Computed values

| formula | case | functional | remark | result |
|---|---|---|---|---|
| amorphous SiO₂ film surface with an areal OH density of 4.1/nm² | reaction OH* + PhPO3H2 → C6H6O3P* + H2O (PhPO3H2 = phenylphosphonic acid), 1.45 nm² cell, gas at 10 Pa | transition-state theory on rev-vdW-DF2//r²SCAN+rVV10 | this method missed its lab check on sticking probabilities; one patch of a glass that a learned potential made; the slab has a lower form | log10 of the site-normalized net reaction rate in s⁻¹ at 150 °C, with competing channels neglected 3.3; log10 of the site-normalized net reaction rate in s⁻¹ at 250 °C, with competing channels neglected 3.7; log10 of the site-normalized net reaction rate in s⁻¹ at 350 °C, with competing channels neglected 2.7; log10 of the site-normalized net reaction rate in s⁻¹ at 450 °C, with competing channels neglected 1.9 |
| pristine Ru(0001) | reaction Ru(EtCp)2 → C14H17Ru* + H* (by C-H scission; Ru(EtCp)2 = bis(ethylcyclopentadienyl)ruthenium) at a full inhibitor layer of hexanethiol (bound by HexSH → C6H13S* + ½ H2; 5.7 per nm²), less one molecule per cell,, 1.57 nm² cell, gas at 10 Pa | transition-state theory on rev-vdW-DF2//r²SCAN+rVV10 | not checked against measurements; assumes that the H is carried off; with estimated vibrations | log10 of the site-normalized net reaction rate in s⁻¹ at 150 °C, with competing channels neglected -14.9; log10 of the site-normalized net reaction rate in s⁻¹ at 250 °C, with competing channels neglected -12.3; log10 of the site-normalized net reaction rate in s⁻¹ at 350 °C, with competing channels neglected -10.6 |
| amorphous Si₃N₄ surface with 4.3 NH₂ nm⁻² and 4.3 NH nm⁻² | reaction [C2H3O2]* + Ru(EtCp)2 → EtCp* + [C2H3O2]Ru(EtCp) (Ru(EtCp)2 = bis(ethylcyclopentadienyl)ruthenium) at a full inhibitor layer of acetic acid (bound by AcOH + NH2* → C2H3O2* + NH3; 4.3 per nm²), less one molecule per cell,, 1.16 nm² cell, gas at 10 Pa | transition-state theory on ωB97M-V//r²SCAN+rVV10 | not checked against measurements; from a constrained structure, not a true saddle; its edge-sharing tetrahedra may be unusually reactive; one patch of a glass that a learned potential made; the final products' energy is unknown; the slab has a lower form; with estimated vibrations | log10 of the site-normalized net reaction rate in s⁻¹ at 150 °C, with competing channels neglected -54.4; log10 of the site-normalized net reaction rate in s⁻¹ at 250 °C, with competing channels neglected -44.3; log10 of the site-normalized net reaction rate in s⁻¹ at 350 °C, with competing channels neglected -37.4 |